First-principles data

HSE06 predicts that Li_Zn–W_In in IGZO (space group #10) (Ga and Zn ordered in rows, charge 0, spin 1, on the In site with 6 O at a mean 2.19 Å, about C1 symmetry, nucleus: W with 6 O at 1.98 to 2.13 Å, part of the defect and with the most spin) (remark: transition-metal guests' couplings missed their lab check; sensitive to the k-mesh; rough, as it's sensitive to the k-mesh; the orbital term is left out, and may be large; the isotropic part lacks core polarization; in a test radical the isotropic part was over 25% off the all-electron value) has an axial ¹⁸³W hyperfine coupling b (A∥ = a + 2b) of 16.5 MHz.